Calculated properties

* orthorhombic ZrV2C2 (Immm): DFT-LDA (remark: doubtful: it includes the strain energy of another functional's geometry) enthalpy of formation -0.68 eV per atom
* CaMnSiCO6 (R3): r²SCAN enthalpy of formation -2.34 eV per atom
* hexagonal SnCo3Ge2 (P6/mmm): PET-OMat-S (machine-learned potential) enthalpy of formation -0.22 eV per atom
* monoclinic LiTaF6 (C2/m): PET-MAD-S 1.6 (machine-learned potential) enthalpy of formation -3.50 eV per atom
* monoclinic Ag2PbSiS2Se2 (C2): GGA-PBEsol enthalpy of formation -0.38 eV per atom
* monoclinic Ga2AsN (Cm): r²SCAN enthalpy of formation -0.35 eV per atom
* Fr2K3Cl5 (C2/m): GGA-PBEsol enthalpy of formation -1.95 eV per atom
* trigonal Hf4S3Se3Te2 (P3m1): r2SCAN+rVV10 enthalpy of formation -1.51 eV per atom
* rhombohedral Zr5SiN8 (R-3m): r²SCAN enthalpy of formation -1.48 eV per atom
* orthorhombic Ti2V2CN3 (Cmmm): PET-OMat-S (machine-learned potential) enthalpy of formation -1.25 eV per atom
* orthorhombic Ag2PdPt5 (Amm2): GGA-PBEsol enthalpy of formation 0.05 eV per atom
* rhombohedral In8As5Sb3 (R3m): optB88-vdW (remark: doubtful: it includes the strain energy of another functional's geometry) enthalpy of formation -0.14 eV per atom
* orthorhombic YNi3Si2 (Cmmm): LAK (remark: doubtful: it includes the strain energy of another functional's geometry) enthalpy of formation -0.58 eV per atom
* GaAlNAs (P2221): HSE (remark: doubtful: it includes the strain energy of another functional's geometry) enthalpy of formation -0.40 eV per atom
* LuAlTa2O8 (Imm2): vdW-DF-cx (remark: doubtful: it includes the strain energy of another functional's geometry) enthalpy of formation -3.15 eV per atom
* rhombohedral Zn5S2Se3 (R-3m): r²SCAN enthalpy of formation -0.58 eV per atom
* monoclinic BaHBr2 (P2/m): r²SCAN enthalpy of formation -1.99 eV per atom
* orthorhombic TaRuAgCu (Pmmm): HSE enthalpy of formation 0.11 eV per atom
* rhombohedral KRhSSe (R3m): GGA-PBEsol enthalpy of formation -0.77 eV per atom
* monoclinic BaMgH2O2At2 (Cm): r²SCAN enthalpy of formation -1.81 eV per atom
* monoclinic InAlPSb (P21/m): DFT-LDA enthalpy of formation -0.12 eV per atom
* cubic Ca6SiGeO2 (Fm-3m): r2SCAN+rVV10 enthalpy of formation -1.73 eV per atom
* triclinic Rb2LuGaBrCl5 (P1): HSE enthalpy of formation -1.96 eV per atom
* rhombohedral Ta2V3Cu (R-3m): GGA-PBEsol enthalpy of formation -0.02 eV per atom
* rhombohedral Mg2Zn2S3Te (R3m): LAK (remark: doubtful: it includes the strain energy of another functional's geometry) enthalpy of formation -1.13 eV per atom
* trigonal GaGeIO6 (P312): r2SCAN+rVV10 enthalpy of formation -1.00 eV per atom
* orthorhombic Eu2Rh4AsP3 (Amm2): HSE (remark: doubtful: the cell isn't fully relaxed) enthalpy of formation -1.07 eV per atom
* Heusler MgNi2In (Fm-3m): MS-PBEl enthalpy of formation -0.19 eV per atom
* tetragonal Nb2Ag (I4/mcm): r²SCAN enthalpy of formation 0.47 eV per atom
* tetragonal CuAu5Ga2 (I4/mmm): r²SCAN enthalpy of formation -0.02 eV per atom
* triclinic K2Sn2Se5O (P1): optB88-vdW (remark: doubtful: it includes the strain energy of another functional's geometry) enthalpy of formation -0.77 eV per atom
* SrPbTi2SnO8 (Cm): r²SCAN enthalpy of formation -2.68 eV per atom